According to HSE06-D3(BJ)//r²SCAN+rVV10, the etch step (*O)2SiF2 + HF(g) → (*O)SiF3 + *OH (HF breaking the Si-O back bond, with a neighbouring group of the surface as the proton's relay) on OH-terminated a-SiO2, 4.1 OH/nm² (at a site where one Si atom starts bonded to F at 1.58, F at 1.58, O at 1.59, O at 1.61 Å, 1.45 nm² cell) (remark: r2SCAN+rVV10 missed its lab check on barriers; one patch of a glass that a learned potential made; one site of one small amorphous model; the surface is metastable, as it has a lower form) has an intrinsic barrier from the adsorbed state of 2.52 eV and a transition-state energy relative to the separated reactants of 1.94 eV. At the r²SCAN+rVV10//rev-vdW-DF2 level, the reaction Ru(C6H6)(chd)* → Ru(cyclo[CCHCHCHCHCH])(chd)* + H* on Ru(0001) precovered with 3.8 CO per nm² (1.59 nm² cell, chd: 1,3-cyclohexadiene) (remark: the same calculation in rev-vdW-DF2 missed its lab check on clean surfaces' barriers; the clean surface's cell may differ in width) shows a transition-state destabilization relative to the clean surface, both energies referenced to the gas (positive = less stable) of 0.01 eV. According to optB88-vdW//rev-vdW-DF2, surface decomposition of Mo(C6H6)* to Mo* + C6H6* over Mo(321) (remark: this method puts whole depositions too far uphill) has a reaction energy relative to isolated adsorbed species, without coadsorbate interactions of 0.10 eV. According to ωB97M-V//r²SCAN+rVV10, the reaction Al* + 3 F* + 2 CH3OH(g) → Al vacancy + AlF(OCH3)2(g) + 2 HF(g) at a top Al atom (originally bonded to 3 O and 3 F) on fluorinated α-Al2O3(0001), θ(F) = 15.3 nm⁻² (1.37 nm² cell) (remark: r2SCAN+rVV10 missed its lab check on which materials etch) has an overall energy of reaction per atom etched of 5.64 eV. According to harmonic transition-state theory on optB88-vdW//rev-vdW-DF2, the reaction MoBr* → Mo* + Br* on Si-terminated Mo5Si3(110) (remark: the same calculation in rev-vdW-DF2 missed its lab check on barriers; the barrier may be too low, as DFT didn't follow the whole path) has a log₁₀ of the forward rate constant kf (s⁻¹) at 200 °C of -1.1, a log₁₀ of the forward rate constant kf (s⁻¹) at 300 °C of 1.3, a log₁₀ of the forward rate constant kf (s⁻¹) at 400 °C of 3.1 and a log10 of the reverse rate coefficient in s⁻¹ per surface site at 300 °C, for unit coverages of the reacting species of 5.5. According to rev-vdW-DF2, the reaction cyclo[C(CH2CH3)(Si)CHCHCHCH]* → (EtCp)* + Si* on Si-terminated IrSi(011) (axes b < a < c) (remark: not checked against measurements) has a reaction energy relative to isolated adsorbed species, without coadsorbate interactions of -0.11 eV. According to ωB97X-D3(BJ), gaseous MoCp2(NH2)2⁻ (doublet, anion of: diamidobis(cyclopentadienyl)molybdenum) (remark: a ground state's spin is unsure) has a minimum center–ligand bond length r(Mo–C) of 2.252 Å, a longest centre–ligand distance r_max(Mo–C) of 2.891 Å, a center-to-ligand Mo-N separation of 2.082 Å, a cyclopentadienyl–molybdenum–cyclopentadienyl angle of 119 degrees, a minimum angle between the Mo–Cp and Mo–N axes of 111 degrees and a ∠(Cp–Mo–N)_max of 116 degrees. At the DD-RSH-CAM level, the P_Ca defect in calcium fluoride CaF2 (Fm-3m, cubic) (remark: the host's gap may be too wide) shows a (−4/−2) thermodynamic transition level above the valence band edge of 10.82 eV and a (−4/−2) thermodynamic transition level below the conduction band edge of 2.53 eV. According to ωB97M-V//ωB97X-D3(BJ), the gas-phase DEA reaction e⁻ + CBr → C + Br⁻ (remark: not checked against measurements) has a reaction threshold energy from thermochemistry at 0 K of 0.08 eV. At the PBEsol on HSE06 geometries level, the V_O defect in magnesium oxide MgO (Fm-3m, cubic) (charge +1, spin 1/2, about Oh symmetry, nucleus: Mg with 6 O at 2.09 to 2.14 Å, 2.91 Å from the atom with the most spin, mean of 24 alike) (remark: the isotropic part lacks core polarization) shows a ²⁵Mg isotropic hyperfine coupling constant of -0.65 MHz and an axial component b of the ²⁵Mg hyperfine tensor (A∥ = A_iso + 2b) of -0.05 MHz. According to HSE06, the As_In defect in InSb-I (remark: a charge may not be stable; a lower state may be missing; this method missed its lab check) has a most positive thermodynamically stable charge state of 2 e. At the r2SCAN level, the 12 O atoms (those within 4 Å of the defect) at an O vacancy (charge 0; the missing O was bonded to 2 In and 1 Ga; nearest metals In at 2.2 Å, In at 2.3 Å, Ga at 2.9 Å, In at 3.0 Å and Zn at 3.4 Å) in amorphous In-Ga-Zn-O (In:Ga:Zn = 2:3:1) (remark: not checked against measurements; a learned potential made the glass; it may ionize in a larger cell) shows a site-averaged initial-state O 1s CLBE shift relative to the same sites without the defect of 0.05 eV. At the ωB97M-V//ωB97X-D3(BJ) level, gaseous MoO2F2 (name: difluorodioxomolybdenum) shows a positive-ion energy change on relaxing from the neutral's geometry of -0.34 eV and a change in anion energy upon geometry optimization from the neutral structure of -0.94 eV. According to transition-state theory on r²SCAN+rVV10, bis(ethylcyclopentadienyl)ruthenium adsorbed on a full inhibitor layer of butanethiol (bound by BuSH + OH* → C4H9S* + H2O; 5.2 per nm²) on amorphous InGaZnO4 film surface with an areal OH density of 6.9/nm² (1.16 nm² cell, gas at 10 Pa) (remark: not checked against measurements; one patch of a glass that a learned potential made; the slab has a lower form; with estimated vibrations) has a log10 θ_mol,eq (fractional, non-reactive) at 250 °C of -8.5. According to optB88-vdW//rev-vdW-DF2, the reaction AlH(Me-amd)* → Al(Me-amd)* + H* on Al-terminated θ-CuAl2(001) (Me-amd: N,N'-dimethylacetamidinate) (remark: this method puts whole depositions too far uphill) has a reaction energy relative to isolated adsorbed species, without coadsorbate interactions of 0.33 eV. According to r²SCAN+rVV10, a shorted capacitor of tetragonal (P4mm) BaTiO3 (001) between Ru-ended RuAl(001) electrodes (17 cation planes thick, ending in BaO, CsCl-type RuAl strained to fit the film, abrupt single-domain model, planes counted from the interface that the polarization points away from) (remark: not checked against measurements; the electrode is strained by up to 5.9%) has an out-of-plane polar off-centering of cations relative to anions in cation plane 1 of 0.31 Å, an out-of-plane polar off-centering of cations relative to anions in cation plane 2 of 0.10 Å, an out-of-plane polar off-centering of cations relative to anions in cation plane 3 of 0.14 Å, an out-of-plane polar off-centering of cations relative to anions in cation plane 4 of 0.13 Å, an out-of-plane polar off-centering of cations relative to anions in cation plane 5 of 0.12 Å and an out-of-plane polar off-centering of cations relative to anions in cation plane 6 of 0.13 Å. According to r2SCAN, an O atom (bonded to 1 In, 1 Ga and 2 Zn; 3.19 Å from the defect) at an O vacancy holding one H (charge +1; as H on metal; the missing O was bonded to 1 In, 1 Ga and 2 Zn; nearest metals Ga at 1.8 Å, Zn at 2.0 Å, Zn at 2.4 Å, In at 2.6 Å and Zn at 3.5 Å) in amorphous In-Ga-Zn oxide (In:Ga:Zn = 2:1:3) (remark: such values missed their lab check; a learned potential made the glass) has an oxygen-17 quadrupolar coupling C_Q of -3.11 MHz and a quadrupolar asymmetry parameter ηQ of 0.37. At the HSE06 level, tetragonal (P42/nmc) Hf0.5Zr0.5O2 co-doped with Y on 12.5% and Ce on 6.25% of the cation sites, with compensating vacancies on 3.12% of the O sites (stress-free, one quasi-random Hf13Zr13Y4Ce2O62 cell) (remark: not checked against measurements; the tetragonal cell is distorted, and is tetragonal only on average; nearer to cubic than to tetragonal) shows a calculated E_gap (counting any defect levels) of 3.9 eV. At the HSE06 + Boltzmann transport with a constant mean free path level, intermetallic KAu4In6 (P-6m2, hexagonal) (r2SCAN structure) (remark: not checked against measurements) shows a transverse orbital magnetoresistance Δρ/ρ at Bλ = 100 T nm (averaged over three axes) of 4.1 %, a transverse orbital magnetoresistance Δρ/ρ at Bλ = 1000 T nm (averaged over three axes) of 84 %, a longitudinal orbital magnetoresistance Δρ/ρ at Bℓ = 100 T nm, averaged over three axes of 1.5 % and a longitudinal orbital magnetoresistance Δρ/ρ at Bℓ = 1000 T nm, averaged over three axes of 23 %. According to r²SCAN on r²SCAN+rVV10 geometries, a C atom (bonded to 3 H and Si; one of 3 alike) of intact adsorbed SiMe3(NMe2) on amorphous HfO2 with 6.7 F per nm² (coverage 0.84 per nm²) (remark: one small patch, and a learned potential made the glass; the surface is metastable, as it has a lower form) has an initial-state Bader charge of C (no core hole) of -0.73 e, a final-state partial charge on C from Bader analysis, including the charge of the core hole of -1.39 e, a Bader electron gain ΔN of the adsorbate in response to core ionization (overestimates the transferred charge) of 0.08 and a full span of initial-state C 1s XPS shifts within the set of like atoms (highest − lowest) of 0.39 eV. According to r2SCAN, an O atom (neighbours Ga at 1.83 Å (which has 4 O), Ga at 1.84 Å (5 O), Zn at 1.98 Å (4 O); 3.17 Å from the defect) at an O vacancy holding one H (charge +1; as H on metal; the missing O was bonded to 1 In and 2 Ga; nearest metals Ga at 1.8 Å, In at 2.1 Å, Ga at 2.8 Å, Ga at 3.2 Å and Ga at 3.2 Å) in amorphous In-Ga-Zn-O (In:Ga:Zn = 1:3:2) (remark: not checked against measurements; a learned potential made the glass; without the cell's charged background, about 0.2 eV higher per unit of positive charge; with the core hole its sign may differ) has an initial-state oxygen 1s core-electron binding energy minus its mean value in the film without defects of 0.04 eV and a change in the atom's initial-state O 1s binding energy on introducing the defect of -0.32 eV. At the LAK on r²SCAN geometries level, a Ga atom (neighbours O at 1.82, 1.85, 1.90 and 1.92 Å; nearest metal Zn at 2.82 Å; 4.59 Å from the defect) at an O vacancy holding one H (charge 0; as H on metal; the missing O was bonded to 4 Zn; nearest metals Zn at 1.9 Å, Zn at 1.9 Å, Zn at 1.9 Å, Zn at 2.7 Å and Zn at 2.9 Å) in gallium zinc oxide (amorphous, 1 Ga per 5 Zn) (remark: a learned potential made the glass; it may ionize in a larger cell; this form is never the stable one in HSE06) shows a spin-up minus spin-down s-electron count in the atomic PAW sphere of 0.002 electrons, a p component of the local spin magnetization in the PAW sphere of 0.002 electrons and a l = 2 spin population in the atom's PAW augmentation sphere of 0.001 electrons. At the HSE06 level, interstitial As in ferroelectric LiTaO3 (R3c) (remark: a lower state may be missing; this method missed its lab check) shows a most positive thermodynamically stable charge state of 5 e and a lowest value of q among the stable charge states of -3 e. At the PBEsol level, a 2-atom Cu cluster on β-Si3N4(10-10) with 4.5 NH2 and 4.5 NH per nm² (lowest form found, unreacted with the surface) (remark: the same calculation in r2SCAN+rVV10 missed its lab check; may include a change of the surface itself) shows a cluster binding energy per atom vs. separated adatoms on the surface (positive = bound) of 1.09 eV, a binding energy of one atom to the rest of the adsorbed cluster, relative to an isolated adatom (positive if bound) of 2.19 eV, an E_f/atom, referenced to the bulk metal of 1.84 eV and an E_bind per atom, free-atom reference (positive = stable) of 2.23 eV.